DFT results

Calculations on an O atom (bonded to 4 Ga; 3.12 Å from the defect) at interstitial H (charge +1; as a hydroxyl; nearest metals Ga at 2.4 Å, Ga at 2.5 Å, Ga at 2.6 Å, Ga at 2.6 Å and In at 2.7 Å) in amorphous In-Ga-Zn oxide (In:Ga:Zn = 1:4:1) with LAK on r2SCAN geometries (remark: such values missed their lab check; a learned potential made the glass) yield a ¹⁷O quadrupolar coupling constant C_Q of -2.24 MHz.
With binary-encounter-Bethe (BEB) theory on Hartree-Fock orbitals with an ωB97M-V threshold, we obtain for gaseous SnF3I (name: trifluoroiodotin) (remark: not checked against measurements) a total ionisation cross section σ<sub>ion</sub> for 12 eV electrons of 0.285 Å², a total ionisation cross section σ<sub>ion</sub> for 15 eV electrons of 1.26 Å², a total ionisation cross section σ<sub>ion</sub> for 20 eV electrons of 3.05 Å², a total ionisation cross section σ<sub>ion</sub> for 30 eV electrons of 6.18 Å², a total ionisation cross section σ<sub>ion</sub> for 50 eV electrons of 8.89 Å² and a total ionisation cross section σ<sub>ion</sub> for 70 eV electrons of 9.65 Å².